| crystal | system | method | remark | quadrupole coupling C_Q of ¹⁷O [MHz] |
|---|---|---|---|---|
| underdense amorphous InGaZnO4 of density 5.24 g/cm³ | O atom (bonded to 1 In, 1 Ga and 1 Zn; to 2 In, 1 Ga and 1 Zn without the defect; 3.01 Å from the defect) at interstitial H (charge +1; as a hydroxyl; nearest metals Ga at 2.4 Å, Zn at 2.5 Å, In at 2.9 Å, Zn at 2.9 Å and Zn at 3.0 Å) | HSE06 on r2SCAN geometries | such values missed their lab check; a learned potential made the glass; includes a lasting rearrangement of the glass | 3.10 |